1. Ti3Co2Ga3 (P-62m), (10-10) surface, 11.4 Å film: r2SCAN+rVV10 density of electronic states g(E) within roughly 0.2 eV on either side of the Fermi level 0.686 states/eV per atom
2. (100)-oriented Ru5VTa2 surface (Pbam), 8.0-Å-thick slab: HSE06 density of electronic states g(E) within roughly 0.2 eV on either side of the Fermi level 0.473 states/eV per atom
3. Pd8GaTe2 (P-1), (010) surface, 12.0 Å film: r2SCAN+SOC density of electronic states g(E) within roughly 0.2 eV on either side of the Fermi level 0.498 states/eV per atom
4. (100)-oriented Zn3AuCa surface (I4mm), 6.1-Å-thick slab: EV93 (remark: doubtful) density of electronic states g(E) within roughly 0.2 eV on either side of the Fermi level 0.454 states/eV per atom
5. TiTaSi2 (R-3m): BLYP density of electronic states g(E) within roughly 0.2 eV on either side of the Fermi level 0.622 states/eV per atom, mean carrier speed at the Fermi energy 3.936 10⁵ m/s
6. Zn3Cu2AuHf3 (P-62m): r2SCAN+SOC density of electronic states g(E) within roughly 0.2 eV on either side of the Fermi level 0.533 states/eV per atom
7. In3Y4Mg (I4/mmm): PBEsol density of electronic states g(E) within roughly 0.2 eV on either side of the Fermi level 0.662 states/eV per atom, isotropic shear modulus μ (Hill approximation) 27.58 GPa, isotropic Young's modulus in the Voigt–Reuss–Hill (VRH) scheme 71.80 GPa, single-crystal elastic constant C11 118.1 GPa, single-crystal elastic constant C12 8.02 GPa, single-crystal elastic constant C13 54.99 GPa
8. NiRu5 (R32): BEEF-vdW density of electronic states g(E) within roughly 0.2 eV on either side of the Fermi level 1.009 states/eV per atom
9. Hf2Ti3CN4 (I4mm), (110) surface, 6.5 Å film: HSEsol density of electronic states g(E) within roughly 0.2 eV on either side of the Fermi level 0.271 states/eV per atom
10. (100)-oriented PdTi5 surface (Cmmm), 4.4-Å-thick slab: PBEsol density of electronic states g(E) within roughly 0.2 eV on either side of the Fermi level 2.004 states/eV per atom
11. (110)-oriented AlIr3V2 surface (P4/mmm), 5.9-Å-thick slab: r2SCAN density of electronic states g(E) within roughly 0.2 eV on either side of the Fermi level 0.916 states/eV per atom
12. (110)-oriented GaRh2La2 surface (Cmce), 10.1-Å-thick slab: SG4 density of electronic states g(E) within roughly 0.2 eV on either side of the Fermi level 0.911 states/eV per atom
13. Pd4Cr, thin film exposing the (001) face, thickness ≈ 8 Å, Ta substituted for the outermost Cr: r2SCAN density of electronic states g(E) within roughly 0.2 eV on either side of the Fermi level 0.687 states/eV per atom, near-EF spin polarization -2.42 %, largest on-site spin moment 3.634 μB
14. (100)-oriented CuScMg2 surface (I4/mmm), 11.1-Å-thick slab: WC (remark: doubtful) density of electronic states g(E) within roughly 0.2 eV on either side of the Fermi level 0.698 states/eV per atom
15. (110)-oriented In3Pd7 surface (C2/m), 7.8-Å-thick slab: PBEsol density of electronic states g(E) within roughly 0.2 eV on either side of the Fermi level 0.439 states/eV per atom
16. (10-11)-oriented Rh4Ir surface (R-3m), 9.3-Å-thick slab: PBEsol density of electronic states g(E) within roughly 0.2 eV on either side of the Fermi level 1.370 states/eV per atom
17. MgCu3Zn2, (10-10) film, about 11 Å thick, with Ag for the outermost Cu: vdW-DF2 (remark: doubtful) density of electronic states g(E) within roughly 0.2 eV on either side of the Fermi level 0.375 states/eV per atom
18. Ti6CoCu5 (C2/m), (001) surface, 6.3 Å film: LDA density of electronic states g(E) within roughly 0.2 eV on either side of the Fermi level 1.551 states/eV per atom, near-EF spin polarization 8.88 %, largest on-site spin moment 0.432 μB
19. (100)-oriented ScY4Sb5 surface (I4/m), 19.1-Å-thick slab: PBEsol density of electronic states g(E) within roughly 0.2 eV on either side of the Fermi level 0.147 states/eV per atom
20. (110)-oriented Y2Mg surface (P4/mmm), 7.8-Å-thick slab: WC density of electronic states g(E) within roughly 0.2 eV on either side of the Fermi level 1.642 states/eV per atom
21. Co4Ir (I4/mmm): r2SCAN density of electronic states g(E) within roughly 0.2 eV on either side of the Fermi level 0.950 states/eV per atom, near-EF spin polarization -47.37 %, largest on-site spin moment 1.902 μB
22. (110)-oriented Pd2ScLa surface (P4/mmm), 7.2-Å-thick slab: r2SCAN+SOC density of electronic states g(E) within roughly 0.2 eV on either side of the Fermi level 0.691 states/eV per atom
23. BaSi2 (P6/mmm): OFR2 density of electronic states g(E) within roughly 0.2 eV on either side of the Fermi level 0.619 states/eV per atom, mean carrier speed at the Fermi energy 5.578 10⁵ m/s
24. MgSc3In2 (P-3m1), (10-10) surface, 12.9 Å film: r2SCAN+D3(BJ) density of electronic states g(E) within roughly 0.2 eV on either side of the Fermi level 0.876 states/eV per atom